DFT results

crystal; space group; case; functional; result
trigonal BaAl2C2; P-3m1, trigonal; -; r2SCAN; calculated band gap 0.00 eV
Pt2Cu; Pnma; (102) surface; r²SCAN+rVV10; work function 5.35 eV
AgCuZnSiS4; Pc; -; HSE06; "calculated least direct gap 3.00 eV; calculated band gap with spin-orbit coupling 2.94 eV; density 4.15 g/cm³; energy above competing phases -1 meV/atom"
monoclinic Zr19N20; P21/m, monoclinic; -; r2SCAN; "density 6.95 g/cm³; energy above competing phases 23 meV/atom; cohesive energy 7.12 eV/atom; states at Fermi level 0.22 per eV per atom"